Simulation summary

MACE-MPA-0 (machine-learned potential) gives Ba1 Bi2 Ru2 (I4/mmm, no. 139) a G_VRH of 30.53 GPa, a Young's modulus E in the Hill approximation of 78.78 GPa, an elastic stiffness constant C11 of 105.8 GPa, an elastic stiffness constant C12 of 55.59 GPa, an elastic stiffness constant C13 of 44.40 GPa and an elastic stiffness constant C33 of 75.93 GPa. MACE-MPA-0 (machine-learned potential) gives Ag1 Li1 (Pm-3m, no. 221) (using the LiPt cell parameters) a G_VRH of 33.97 GPa, a Young's modulus E in the Hill approximation of 92.96 GPa, an elastic stiffness constant C11 of 144.7 GPa, an elastic stiffness constant C12 of 103.9 GPa, an elastic stiffness constant C44 of 47.86 GPa and a ν_VRH of 0.368. PBEsol gives Al1 As1 Ga1 Sb1 (Cm, no. 8) a G_VRH of 33.07 GPa, a Young's modulus E in the Hill approximation of 83.65 GPa, a ν_VRH of 0.265, a hardness (Vickers, empirical estimate) of 4.994 GPa, a polycrystalline longitudinal sound velocity of 4.685 km/s and an aggregate shear-wave velocity V_S of 2.650 km/s. PET-OMat-S (machine-learned potential) gives C5 Nb3 Ta2 (P-6m2, no. 187) a G_VRH of 98.48 GPa, a Young's modulus E in the Hill approximation of 263.5 GPa, an elastic stiffness constant C11 of 433.1 GPa, an elastic stiffness constant C12 of 179.4 GPa, an elastic stiffness constant C13 of 157.4 GPa and an elastic stiffness constant C33 of 602.0 GPa. PET-OMat-S (machine-learned potential) predicts that Ga1 N3 Sc1 Y1 (P3m1, no. 156) has a G_VRH of 53.72 GPa, a Young's modulus E in the Hill approximation of 146.2 GPa, an elastic stiffness constant C11 of 311.3 GPa, an elastic stiffness constant C12 of 133.8 GPa, an elastic stiffness constant C13 of 83.64 GPa and an elastic stiffness constant C33 of 343.7 GPa. MACE-MPA-0 (machine-learned potential) gives Al2 Ga1 In1 O6 (Cm, no. 8) a G_VRH of 69.61 GPa, a Young's modulus E in the Hill approximation of 181.2 GPa, a ν_VRH of 0.301, a polycrystalline longitudinal sound velocity of 7.053 km/s, an aggregate shear-wave velocity V_S of 3.760 km/s and a Debye temperature from elastic constants of 557.6 K. MACE-MPA-0 (machine-learned potential) predicts that Pd1 Pt1 S2 (Pmm2, no. 25) has a G_VRH of 25.64 GPa, a Young's modulus E in the Hill approximation of 71.27 GPa, a ν_VRH of 0.390, a polycrystalline longitudinal sound velocity of 4.236 km/s, an aggregate shear-wave velocity V_S of 1.801 km/s and a Debye temperature from elastic constants of 226.4 K. PET-MAD-S 1.6 (machine-learned potential) predicts that Cd3 Pd1 (Pm-3m, no. 221) has a G_VRH of 23.72 GPa, a Young's modulus E in the Hill approximation of 65.07 GPa, an elastic stiffness constant C11 of 105.5 GPa, an elastic stiffness constant C12 of 74.19 GPa, an elastic stiffness constant C44 of 31.33 GPa and a ν_VRH of 0.372. Measurements on Fe (Im-3m) find a shear modulus of 82 GPa (polycrystal, electrolytic), a Young's modulus of 211.4 GPa (293 K, soft) and a Poisson's ratio of 0.28 (welded). PET-OMat-S (machine-learned potential) gives Fe (Fm-3m, no. 225) a G_VRH of 99.70 GPa, a Young's modulus E in the Hill approximation of 228.5 GPa, an elastic stiffness constant C11 of 167.3 GPa, an elastic stiffness constant C12 of 77.62 GPa, an elastic stiffness constant C44 of 168.8 GPa and a ν_VRH of 0.146. PET-OMAD-S (machine-learned potential) gives Al4AsSb3 (Amm2) a G_VRH of 30.09 GPa and a Young's modulus E in the Hill approximation of 75.95 GPa. SevenNet-l3i5 (machine-learned potential) predicts that C1 N3 Nb2 Ta2 (P-6m2, no. 187) has a G_VRH of 119.7 GPa, a Young's modulus E in the Hill approximation of 319.6 GPa, an elastic stiffness constant C11 of 452.0 GPa, an elastic stiffness constant C12 of 213.2 GPa, an elastic stiffness constant C13 of 277.6 GPa and an elastic stiffness constant C33 of 477.4 GPa. PBEsol+D3 predicts that half-Heusler LiZnAs has a G_VRH of 43.94 GPa, a Young's modulus E in the Hill approximation of 106.7 GPa, an elastic stiffness constant C11 of 108.6 GPa, an elastic stiffness constant C12 of 39.01 GPa and an elastic stiffness constant C44 of 51.34 GPa. PBE gives O4 Si1 Ti1 (F-43m, no. 216) a G_VRH of 25.79 GPa, a Young's modulus E in the Hill approximation of 71.82 GPa, an elastic stiffness constant C11 of 133.7 GPa, an elastic stiffness constant C12 of 99.78 GPa and an elastic stiffness constant C44 of 34.16 GPa. GFN1-xTB (tight binding) predicts that Si5 Sn1 (P3m1, no. 156) has a G_VRH of 35.68 GPa, a Young's modulus E in the Hill approximation of 92.54 GPa, an elastic stiffness constant C11 of 125.6 GPa, an elastic stiffness constant C12 of 51.11 GPa, an elastic stiffness constant C13 of 44.75 GPa and an elastic stiffness constant C33 of 152.3 GPa. PET-OMat-S (machine-learned potential) gives Pd2 Si1 (Fm-3m, no. 225) a G_VRH of 35.00 GPa, a Young's modulus E in the Hill approximation of 97.73 GPa, an elastic stiffness constant C11 of 194.7 GPa, an elastic stiffness constant C12 of 137.9 GPa, an elastic stiffness constant C44 of 40.23 GPa and a ν_VRH of 0.396. GFN1-xTB (tight binding) predicts that Al1 In3 P4 (P3m1, no. 156) has a G_VRH of 26.75 GPa, a Young's modulus E in the Hill approximation of 70.95 GPa, an elastic stiffness constant C11 of 104.5 GPa, an elastic stiffness constant C12 of 50.52 GPa, an elastic stiffness constant C13 of 42.59 GPa and an elastic stiffness constant C33 of 132.5 GPa. LDA predicts that Ge2 S3 Sn1 (Cm, no. 8) has a G_VRH of 26.95 GPa, a Young's modulus E in the Hill approximation of 68.37 GPa, a ν_VRH of 0.269, a polycrystalline longitudinal sound velocity of 4.191 km/s, an aggregate shear-wave velocity V_S of 2.358 km/s and a Debye temperature from elastic constants of 285.1 K. bond-order (force field) predicts that Cd6 Se5 Te1 (Cm, no. 8) has a G_VRH of 19.06 GPa and a Young's modulus E in the Hill approximation of 50.58 GPa. SevenNet-0 (machine-learned potential) gives Ge1 Si1 Sn2 (Pm, no. 6) a G_VRH of 14.71 GPa and a Young's modulus E in the Hill approximation of 40.00 GPa. PET-OMat-S+D3(BJ) (machine-learned potential) gives Hf2N2O (I4/mmm) a G_VRH of 37.47 GPa and a Young's modulus E in the Hill approximation of 104.5 GPa. PBE gives ilmenite-type MnNiO3 (R-3, no. 148) a G_VRH of 98.59 GPa, a Young's modulus E in the Hill approximation of 252.4 GPa, an elastic stiffness constant C11 of 343.6 GPa, an elastic stiffness constant C12 of 131.0 GPa, an elastic stiffness constant C13 of 124.9 GPa and an elastic stiffness constant C33 of 282.6 GPa. PBE+D3(BJ) predicts that In1 Te1 (R3m, no. 160) has a G_VRH of 13.53 GPa, a Young's modulus E in the Hill approximation of 34.12 GPa, a relative energy vs. the P63/mmc polymorph of -2.94 meV per atom and a ν_VRH of 0.261. PET-OMat-S+D3(BJ) (machine-learned potential) predicts that Cd2BeSeTe2 (P3m1) has a G_VRH of 15.60 GPa, a Young's modulus E in the Hill approximation of 42.21 GPa, an elastic stiffness constant C11 of 69.26 GPa, an elastic stiffness constant C12 of 32.03 GPa, an elastic stiffness constant C13 of 33.29 GPa and an elastic stiffness constant C33 of 100.1 GPa. GFN1-xTB (tight binding) predicts that Al5 As4 P1 (I-4m2, no. 119) has a G_VRH of 29.56 GPa, a Young's modulus E in the Hill approximation of 77.42 GPa, an elastic stiffness constant C11 of 115.0 GPa, an elastic stiffness constant C12 of 33.48 GPa, an elastic stiffness constant C13 of 55.12 GPa and an elastic stiffness constant C33 of 92.76 GPa.